DFT results

| crystal | space group | theory | total magnetic moment per atom [Bohr magnetons per atom] |
|---|---|---|---|
| In$_5$S$_6$Tl | P2$_1$/m | r2SCAN meta-GGA | 0.00 |